Relaxed structures from a DFT study of N on As's site at the B core of the 90° Shockley partial in BAs (F-43m)

They can include metastable forms and reference structures, such as a clean host or a free molecule. Learned potentials proposed many of the starting structures, and made any amorphous part.

The defect in the dipole's cell (As287B288N, charge +1), relaxed in r2SCAN:
576
Lattice="16.5858 -16.6472 0.0114 18.557 16.6472 -0.0169 0 0 13.5337" pbc="T T T"
As 17.33 -14.203 0.025
B 19.245 -13.496 0.025
As 13.287 -11.438 0.017
As 19.159 -11.423 0.016
B 15.241 -10.734 0.018
B 21.08 -10.706 0.013
As 9.281 -8.674 0.017
As 15.204 -8.65 0.013
As 21.046 -8.652 0.008
B 17.164 -7.964 0.012
As 17.181 -5.886 0.011
As 22.991 -5.922 0.003
B 24.938 -5.269 0.02
B 7.26 -5.162 0.011
B 13.262 -5.164 0.008
B 19.146 -5.204 0.007
As 24.967 -3.217 0.028
As 7.195 -3.066 0.005
As 13.34 -3.073 0.01
As 19.226 -3.128 0.008
B 21.198 -2.452 -0.001
B 3.213 -2.43 0.026
B 15.356 -2.409 0.008
As 15.573 -0.334 0.022
B 0.986 0.354 0.034
B 17.558 0.352 0.003
As 17.789 2.424 0.008
As 29.997 2.377 0.017
As 6.494 2.488 0.012
B 25.822 3.014 0.035
B 19.777 3.116 0.005
B 31.939 3.13 0.011
B 14.003 3.184 0.003
As 25.846 5.135 0.016
As 13.994 5.222 0.037
As 19.878 5.193 0.007
As 8.389 5.276 0.001
B 27.838 5.848 0.005
B 15.964 5.903 0.031
B 21.864 5.874 0.009
As 10.283 7.915 0.045
As 16.037 7.956 0.009
As 21.902 7.962 0.007
B 12.188 8.638 0.017
B 17.982 8.654 0.005
B 23.873 8.657 0.011
As 12.182 10.672 0.031
As 17.969 10.726 0.002
As 23.86 10.756 0.005
B 14.101 11.367 -0.005
B 19.909 11.429 0.003
As 19.834 13.507 0.002
B 15.94 14.176 -0.007
B 26.907 -2.586 0.108
As 2.988 -0.338 0.066
B 6.748 0.399 0.085
As 12.057 2.643 0.05
B 11.609 0.649 0.332
B 10.405 5.839 0.263
As 27.214 -0.59 0.411
B 9.964 0.641 1.013
As 29.491 -0.558 1.544
As 9.366 2.633 1.533
As 10.306 -2.994 1.592
B 7.366 5.959 1.641
As 14.409 -14.212 1.712
B 16.337 -13.499 1.715
As 16.24 -11.425 1.709
As 22.045 -11.4 1.693
B 12.257 -10.778 1.708
B 18.179 -10.73 1.707
As 12.236 -8.665 1.7
As 18.14 -8.657 1.702
As 23.94 -8.656 1.677
B 8.289 -7.96 1.71
B 14.212 -7.963 1.706
B 20.084 -7.964 1.7
B 25.883 -8.005 1.693
As 25.877 -5.981 1.704
As 14.229 -5.866 1.705
As 20.098 -5.899 1.699
As 8.291 -5.832 1.698
B 16.213 -5.191 1.704
B 22.048 -5.223 1.695
B 10.281 -5.116 1.65
As 22.114 -3.156 1.696
As 4.242 -3.102 1.719
As 16.295 -3.109 1.707
B 29.702 -2.584 1.696
B 24.067 -2.499 1.713
B 6.198 -2.363 1.73
B 18.286 -2.427 1.699
B 12.383 -2.333 1.681
As 18.482 -0.353 1.69
As 24.238 -0.413 1.681
B 20.483 0.34 1.666
B 33.23 0.347 1.685
B 14.696 0.373 1.725
As 14.895 2.447 1.701
As 20.74 2.41 1.689
As 3.642 2.454 1.709
B 28.871 2.984 1.705
B 16.856 3.125 1.7
B 22.777 3.074 1.691
B 5.52 3.193 1.689
B 11.169 3.643 1.657
As 28.827 5.123 1.696
As 16.944 5.197 1.696
As 22.853 5.166 1.696
N 11.204 5.303 1.684
B 12.794 5.818 1.692
B 24.855 5.834 1.717
B 18.911 5.889 1.696
As 13.091 7.907 1.702
As 18.958 7.965 1.696
As 24.875 7.956 1.703
B 15.05 8.605 1.696
B 20.918 8.66 1.696
As 15.049 10.681 1.696
As 20.906 10.745 1.695
B 16.978 11.399 1.693
B 22.862 11.456 1.697
As 16.911 13.475 1.687
B 18.824 14.192 1.692
As 18.615 16.288 1.698
B 27.805 -5.322 1.753
As 27.799 -3.295 1.798
As 12.728 -0.255 1.77
B 3.964 0.375 1.771
As 26.737 2.314 1.776
As 6.032 -0.266 1.87
B 26.194 0.282 1.939
As 9.843 -0.208 3.023
B 10.412 5.848 3.078
B 8.355 3.277 3.244
B 9.404 -2.28 3.286
As 32.278 -0.384 3.344
B 23.304 0.3 3.344
B 30.236 0.31 3.317
As 12.008 2.567 3.332
As 8.402 5.287 3.256
As 10.286 7.922 3.328
As 17.333 -14.203 3.406
B 19.246 -13.491 3.408
As 13.282 -11.445 3.398
As 19.158 -11.425 3.399
B 15.239 -10.74 3.399
B 21.081 -10.723 3.389
As 9.278 -8.678 3.399
As 15.204 -8.655 3.396
As 21.044 -8.667 3.388
B 17.164 -7.968 3.394
B 22.977 -7.987 3.373
B 11.249 -7.948 3.387
As 17.182 -5.89 3.393
As 22.977 -5.948 3.384
As 11.257 -5.826 3.369
B 24.919 -5.326 3.387
B 19.144 -5.204 3.39
B 7.308 -5.106 3.398
B 13.251 -5.149 3.396
As 24.931 -3.306 3.397
As 30.64 -3.214 3.406
As 19.224 -3.131 3.388
As 7.297 -2.967 3.392
As 13.308 -3.049 3.404
B 3.196 -2.434 3.402
B 15.34 -2.402 3.402
B 21.188 -2.449 3.385
As 21.351 -0.372 3.37
As 2.971 -0.341 3.417
As 15.554 -0.328 3.438
B 0.994 0.356 3.393
B 11.775 0.447 3.423
B 17.564 0.353 3.407
As 17.794 2.425 3.39
As 23.713 2.361 3.413
As 29.966 2.385 3.378
As 6.476 2.554 3.39
B 13.968 3.145 3.389
B 19.785 3.114 3.384
B 31.927 3.12 3.379
As 25.84 5.129 3.434
As 13.976 5.199 3.354
As 19.883 5.193 3.384
B 27.837 5.841 3.396
B 15.954 5.887 3.358
B 21.871 5.877 3.386
As 16.03 7.945 3.382
As 21.91 7.97 3.385
B 12.192 8.636 3.393
B 17.976 8.647 3.384
B 23.887 8.674 3.39
As 12.187 10.664 3.418
As 17.965 10.72 3.383
As 23.885 10.787 3.385
B 14.098 11.376 3.394
B 19.903 11.423 3.384
As 19.825 13.5 3.381
B 15.937 14.177 3.377
B 26.827 -2.598 3.506
B 25.812 3.008 3.477
B 6.924 0.561 3.696
As 26.514 -0.595 3.812
B 8.567 0.563 4.406
As 24.225 -0.571 4.928
As 9.195 2.525 4.926
As 10.29 -2.992 5.037
B 33.222 0.347 5.048
As 11.187 5.225 4.983
B 7.428 5.949 5.001
As 14.394 -14.215 5.091
B 16.329 -13.505 5.096
As 16.236 -11.429 5.093
As 22.073 -11.393 5.072
B 12.281 -10.746 5.09
B 18.176 -10.735 5.091
As 18.137 -8.663 5.087
As 23.95 -8.664 5.054
As 12.251 -8.648 5.08
B 8.287 -7.964 5.091
B 14.221 -7.954 5.086
B 20.079 -7.975 5.081
B 25.896 -8.043 5.055
As 25.888 -5.992 5.076
As 14.237 -5.864 5.082
As 20.09 -5.913 5.082
As 8.289 -5.84 5.086
B 27.811 -5.314 5.119
B 16.22 -5.191 5.084
B 22.035 -5.247 5.075
B 10.273 -5.116 5.064
As 22.083 -3.197 5.076
As 4.222 -3.121 5.086
As 16.305 -3.112 5.085
B 24.024 -2.586 5.073
B 29.661 -2.511 5.086
B 6.158 -2.368 5.083
B 18.294 -2.426 5.082
B 12.333 -2.325 5.11
As 18.494 -0.351 5.09
As 29.48 -0.414 5.055
B 20.473 0.345 5.07
B 3.846 0.372 5.123
B 14.573 0.378 5.141
As 14.877 2.442 5.086
As 20.728 2.417 5.082
As 3.642 2.462 5.089
B 16.848 3.119 5.077
B 22.746 3.095 5.083
B 28.953 3.088 5.097
B 5.533 3.21 5.086
B 11.136 3.18 5.057
As 16.925 5.193 5.064
As 22.842 5.179 5.083
As 28.877 5.177 5.084
B 13.118 5.889 5.078
B 18.902 5.884 5.068
B 24.841 5.857 5.101
As 13.143 7.942 5.081
As 18.954 7.96 5.074
As 24.869 7.966 5.087
B 15.078 8.632 5.076
B 20.915 8.653 5.077
As 15.071 10.688 5.076
As 20.901 10.737 5.075
B 16.989 11.413 5.075
B 22.854 11.442 5.075
As 16.921 13.488 5.071
B 18.836 14.199 5.073
As 18.63 16.293 5.062
As 27.798 -3.281 5.158
As 5.798 -0.286 5.175
As 12.489 -0.225 5.228
As 26.985 2.348 5.166
B 27.53 0.305 5.327
As 8.675 -0.263 6.408
As 11.269 -5.846 6.75
B 9.137 -2.324 6.666
As 21.429 -0.381 6.728
As 32.357 -0.376 6.749
B 23.483 0.3 6.701
B 30.414 0.304 6.716
As 23.751 2.37 6.746
B 8.354 3.254 6.658
As 8.335 5.28 6.708
B 10.256 5.941 6.713
As 17.332 -14.202 6.791
B 19.249 -13.495 6.79
As 13.288 -11.437 6.785
As 19.17 -11.423 6.778
B 15.243 -10.734 6.786
B 21.097 -10.708 6.768
As 9.28 -8.675 6.784
As 21.052 -8.654 6.771
As 15.205 -8.649 6.781
B 11.254 -7.957 6.769
B 17.165 -7.965 6.78
B 22.991 -7.974 6.753
As 17.182 -5.886 6.779
As 22.995 -5.927 6.765
B 24.944 -5.286 6.775
B 7.256 -5.168 6.777
B 13.261 -5.163 6.772
B 19.147 -5.204 6.775
As 24.971 -3.228 6.79
As 30.642 -3.227 6.762
As 7.19 -3.075 6.77
As 13.338 -3.071 6.77
As 19.226 -3.129 6.775
B 21.199 -2.453 6.767
B 3.215 -2.429 6.792
B 15.355 -2.41 6.774
As 2.989 -0.337 6.833
As 15.571 -0.335 6.786
B 0.988 0.356 6.801
B 6.744 0.393 6.847
B 17.556 0.353 6.768
As 17.787 2.426 6.772
As 29.998 2.377 6.784
As 6.497 2.486 6.772
As 12.064 2.559 6.787
B 25.821 3.014 6.803
B 19.776 3.117 6.77
B 31.939 3.13 6.778
B 14 3.177 6.774
As 25.844 5.134 6.784
As 14.071 5.226 6.773
As 19.873 5.193 6.767
B 27.837 5.848 6.773
B 16.011 5.9 6.769
B 21.86 5.874 6.772
As 10.257 7.964 6.75
As 16.048 7.961 6.77
As 21.899 7.961 6.772
B 12.193 8.63 6.776
B 17.989 8.657 6.768
B 23.87 8.654 6.777
As 12.184 10.67 6.795
As 17.974 10.73 6.768
As 23.857 10.752 6.771
B 14.104 11.369 6.761
B 19.912 11.431 6.768
As 19.836 13.509 6.769
B 15.941 14.178 6.76
B 26.908 -2.589 6.874
B 11.604 0.577 7.061
As 27.213 -0.592 7.178
B 9.951 0.567 7.761
As 29.491 -0.559 8.311
As 9.329 2.542 8.295
As 23.94 -8.656 8.444
B 10.279 -5.119 8.417
As 10.303 -2.999 8.358
B 12.384 -2.345 8.449
As 24.24 -0.42 8.447
B 20.482 0.341 8.432
B 11.181 3.306 8.449
B 7.38 5.962 8.409
As 14.41 -14.211 8.479
B 16.34 -13.498 8.482
As 16.247 -11.424 8.476
As 22.055 -11.4 8.459
B 12.257 -10.778 8.475
B 18.19 -10.731 8.474
As 12.236 -8.664 8.467
As 18.145 -8.658 8.469
B 8.288 -7.961 8.477
B 14.211 -7.961 8.473
B 20.09 -7.968 8.466
B 25.883 -8.018 8.46
As 25.88 -5.99 8.47
As 14.228 -5.862 8.472
As 20.102 -5.902 8.466
As 8.289 -5.835 8.465
B 27.807 -5.328 8.519
B 16.213 -5.19 8.471
B 22.054 -5.228 8.461
As 22.116 -3.16 8.463
As 4.243 -3.102 8.486
As 16.294 -3.108 8.474
B 29.702 -2.586 8.463
B 24.071 -2.511 8.479
B 6.201 -2.365 8.497
B 18.285 -2.426 8.466
As 18.479 -0.351 8.456
As 12.728 -0.274 8.533
B 33.232 0.349 8.452
B 3.967 0.376 8.538
B 14.694 0.367 8.491
As 26.737 2.312 8.543
As 14.899 2.442 8.467
As 20.738 2.411 8.456
As 3.646 2.455 8.476
B 28.871 2.984 8.472
B 16.859 3.125 8.466
B 22.775 3.073 8.458
B 5.527 3.192 8.455
As 28.827 5.123 8.463
As 16.958 5.197 8.463
As 22.847 5.166 8.463
As 11.208 5.305 8.458
B 24.852 5.834 8.484
B 13.142 5.931 8.462
B 18.918 5.889 8.463
As 13.158 7.968 8.47
As 18.96 7.966 8.462
As 24.873 7.956 8.47
B 15.088 8.653 8.463
B 20.919 8.661 8.463
As 15.072 10.709 8.463
As 20.908 10.746 8.462
B 16.993 11.417 8.459
B 22.862 11.456 8.464
As 16.919 13.486 8.454
B 18.83 14.2 8.459
As 18.619 16.293 8.466
As 27.8 -3.299 8.564
As 6.034 -0.266 8.637
B 26.194 0.28 8.705
As 9.848 -0.23 9.798
B 8.358 3.276 10.019
B 22.982 -7.991 10.146
As 11.256 -5.825 10.138
B 9.404 -2.292 10.06
As 21.35 -0.373 10.135
As 32.279 -0.383 10.111
B 23.304 0.298 10.108
B 30.236 0.31 10.083
As 29.966 2.386 10.144
As 12.027 2.488 10.136
B 31.927 3.12 10.145
As 8.343 5.297 10.088
As 19.828 13.503 10.149
B 15.938 14.179 10.144
As 17.336 -14.201 10.173
B 19.25 -13.491 10.176
As 13.284 -11.444 10.164
As 19.168 -11.424 10.17
B 15.241 -10.739 10.164
B 21.098 -10.724 10.167
As 9.278 -8.678 10.166
As 15.205 -8.654 10.162
As 21.049 -8.669 10.159
B 17.165 -7.968 10.16
B 11.249 -7.947 10.155
As 22.98 -5.952 10.155
As 17.183 -5.89 10.159
B 24.926 -5.342 10.166
B 19.146 -5.205 10.156
B 7.308 -5.108 10.166
B 13.25 -5.148 10.167
As 24.935 -3.316 10.168
As 30.641 -3.211 10.174
As 19.224 -3.131 10.154
As 7.297 -2.97 10.161
As 13.306 -3.047 10.178
B 21.189 -2.45 10.15
B 3.199 -2.433 10.17
B 15.339 -2.402 10.171
As 2.974 -0.339 10.185
As 15.553 -0.329 10.207
B 0.998 0.358 10.161
B 11.79 0.405 10.209
B 17.563 0.354 10.175
As 17.794 2.427 10.159
As 23.712 2.36 10.179
As 6.475 2.556 10.164
B 25.811 3.007 10.243
B 13.976 3.142 10.154
B 19.784 3.115 10.152
As 25.839 5.128 10.201
As 14.059 5.207 10.153
As 19.878 5.194 10.157
B 27.836 5.841 10.163
B 16.003 5.888 10.154
B 21.867 5.877 10.157
B 10.257 5.964 10.176
As 10.258 7.981 10.16
As 16.043 7.953 10.154
As 21.908 7.97 10.154
B 12.197 8.632 10.168
B 17.985 8.652 10.154
B 23.886 8.673 10.158
As 12.19 10.664 10.187
As 17.97 10.726 10.152
As 23.885 10.786 10.152
B 14.102 11.38 10.162
B 19.907 11.426 10.152
B 26.828 -2.601 10.273
B 6.929 0.563 10.465
As 26.513 -0.597 10.578
B 8.574 0.563 11.176
As 24.225 -0.572 11.693
As 9.196 2.529 11.7
As 23.949 -8.662 11.839
As 12.252 -8.648 11.846
B 20.079 -7.975 11.849
As 20.09 -5.913 11.849
B 22.035 -5.247 11.843
B 10.274 -5.115 11.836
As 22.083 -3.197 11.843
As 10.291 -2.99 11.813
B 24.024 -2.586 11.839
B 18.294 -2.426 11.848
As 29.479 -0.414 11.822
B 20.473 0.345 11.837
B 33.222 0.347 11.815
As 20.728 2.417 11.849
B 16.85 3.12 11.849
B 22.746 3.095 11.849
B 11.138 3.181 11.824
B 13.12 5.892 11.844
B 7.424 5.952 11.823
As 18.955 7.961 11.847
B 15.079 8.633 11.846
B 20.916 8.653 11.847
As 15.071 10.689 11.845
As 20.902 10.738 11.843
B 16.99 11.413 11.843
B 22.855 11.444 11.844
As 16.922 13.488 11.838
B 18.836 14.199 11.84
As 18.631 16.293 11.829
As 14.394 -14.215 11.857
B 16.33 -13.505 11.863
As 16.236 -11.429 11.859
As 22.071 -11.393 11.876
B 12.281 -10.746 11.856
B 18.176 -10.735 11.857
As 18.137 -8.663 11.854
B 8.287 -7.963 11.859
B 14.221 -7.954 11.852
B 25.894 -8.039 11.88
As 25.887 -5.99 11.88
As 14.237 -5.864 11.85
As 8.29 -5.839 11.854
B 27.811 -5.313 11.891
B 16.22 -5.191 11.851
As 27.798 -3.28 11.926
As 4.224 -3.12 11.854
As 16.305 -3.112 11.852
B 29.661 -2.511 11.854
B 6.161 -2.365 11.852
B 12.334 -2.322 11.895
As 18.494 -0.351 11.857
As 5.804 -0.284 11.945
B 3.85 0.372 11.892
B 14.577 0.379 11.912
As 26.985 2.347 11.932
As 14.881 2.443 11.857
As 3.642 2.462 11.859
B 28.953 3.088 11.863
B 5.531 3.211 11.862
As 11.188 5.228 11.904
As 16.927 5.194 11.861
As 22.842 5.18 11.851
As 28.877 5.177 11.85
B 18.903 5.885 11.854
B 24.841 5.858 11.868
As 13.144 7.944 11.857
As 24.869 7.967 11.854
As 12.495 -0.219 12.02
B 27.529 0.305 12.092
As 8.691 -0.231 13.192
B 9.144 -2.305 13.442
B 8.343 3.259 13.433
B 11.255 -7.957 13.536
B 22.984 -7.97 13.528
As 11.27 -5.847 13.519
As 30.641 -3.229 13.53
As 21.43 -0.381 13.494
As 32.356 -0.377 13.516
B 23.483 0.301 13.466
B 30.413 0.305 13.483
As 23.752 2.37 13.511
